Calculated properties

Task: estimate the r2SCAN result for as-grown Si:Zn (Zn concentration 10^16.95 cm⁻³, growth at 900 °C).
Answer: log₁₀ of the free-hole density nh in cm⁻³ 16.91 and chemical potential excess over saturation 0.296 eV

Q: What does r²SCAN give for M'-LuTaO4 (space group P2/c)?
A: The net magnetization is 0.00 μB/atom.